Q: What does r2SCAN give for lanthanum nickel carbide [Cc, No. 9]?
A: The intensity reflection coefficient at 450 nm is 40 %, the intensity reflection coefficient at 550 nm is 42 %, the intensity reflection coefficient at 633 nm is 43 % and the intensity reflection coefficient at 650 nm is 43 %.

Q: What does r2SCAN give for Rh2IrInB [P4/mmm]?
A: The intensity reflection coefficient at 450 nm is 53 %, the intensity reflection coefficient at 550 nm is 61 %, the intensity reflection coefficient at 633 nm is 62 % and the intensity reflection coefficient at 650 nm is 61 %.

Task: estimate the r2SCAN result for Zn11In [I41/amd, No. 141].
Answer: intensity reflection coefficient at 450 nm 83 %, intensity reflection coefficient at 550 nm 83 %, intensity reflection coefficient at 633 nm 83 % and intensity reflection coefficient at 650 nm 82 %

Q: What does r2SCAN give for Ti5Mn3 [P4/mmm, No. 123]?
A: The intensity reflection coefficient at 450 nm is 53 %, the intensity reflection coefficient at 550 nm is 53 %, the intensity reflection coefficient at 633 nm is 54 % and the intensity reflection coefficient at 650 nm is 55 %.

Task: estimate the r2SCAN result for MoSi2-type Ti2Zn.
Answer: intensity reflection coefficient at 450 nm 52 %, intensity reflection coefficient at 550 nm 58 %, intensity reflection coefficient at 633 nm 61 % and intensity reflection coefficient at 650 nm 60 %

Task: estimate the r2SCAN result for SrGaTeO5 [C2/c, No. 15].
Answer: intensity reflection coefficient at 450 nm 13 %, intensity reflection coefficient at 550 nm 10 %, intensity reflection coefficient at 633 nm 8 % and intensity reflection coefficient at 650 nm 7 %

Q: What does r2SCAN give for Ba2In3Sn [Pmm2, No. 25]?
A: The intensity reflection coefficient at 450 nm is 46 %, the intensity reflection coefficient at 550 nm is 41 %, the intensity reflection coefficient at 633 nm is 51 % and the intensity reflection coefficient at 650 nm is 52 %.

Q: What does r2SCAN give for Sc2AuGe2 [P4/mbm, No. 127]?
A: The intensity reflection coefficient at 450 nm is 50 %, the intensity reflection coefficient at 550 nm is 48 %, the intensity reflection coefficient at 633 nm is 52 % and the intensity reflection coefficient at 650 nm is 51 %.

Q: What does r2SCAN give for Ni2InAl [P4/mmm]?
A: The intensity reflection coefficient at 450 nm is 45 %, the intensity reflection coefficient at 550 nm is 48 %, the intensity reflection coefficient at 633 nm is 39 % and the intensity reflection coefficient at 650 nm is 39 %.

Q: What does r2SCAN give for Mg5Pd3Zn [P63/mcm]?
A: The intensity reflection coefficient at 450 nm is 67 %, the intensity reflection coefficient at 550 nm is 74 %, the intensity reflection coefficient at 633 nm is 79 % and the intensity reflection coefficient at 650 nm is 79 %.

Task: estimate the r2SCAN result for SrAuAl3 [I4mm, No. 107].
Answer: intensity reflection coefficient at 450 nm 55 %, intensity reflection coefficient at 550 nm 59 %, intensity reflection coefficient at 633 nm 59 % and intensity reflection coefficient at 650 nm 58 %

Task: estimate the r2SCAN result for LaFe2Ni3 [P6/mmm].
Answer: intensity reflection coefficient at 450 nm 60 %, intensity reflection coefficient at 550 nm 57 %, intensity reflection coefficient at 633 nm 59 % and intensity reflection coefficient at 650 nm 60 %

Q: What does r2SCAN give for HfNbCN [R3m]?
A: The intensity reflection coefficient at 450 nm is 28 %, the intensity reflection coefficient at 550 nm is 63 %, the intensity reflection coefficient at 633 nm is 71 % and the intensity reflection coefficient at 650 nm is 72 %.

Q: What does r2SCAN give for PtAu5 [C2/m, No. 12]?
A: The intensity reflection coefficient at 450 nm is 54 %, the intensity reflection coefficient at 550 nm is 58 %, the intensity reflection coefficient at 633 nm is 64 % and the intensity reflection coefficient at 650 nm is 65 %.

Task: estimate the r2SCAN result for Ta8VGa2 [C2/m].
Answer: intensity reflection coefficient at 450 nm 51 %, intensity reflection coefficient at 550 nm 55 %, intensity reflection coefficient at 633 nm 58 % and intensity reflection coefficient at 650 nm 58 %

Task: estimate the r2SCAN result for MgNiBi [P4/nmm].
Answer: intensity reflection coefficient at 450 nm 44 %, intensity reflection coefficient at 550 nm 39 %, intensity reflection coefficient at 633 nm 37 % and intensity reflection coefficient at 650 nm 36 %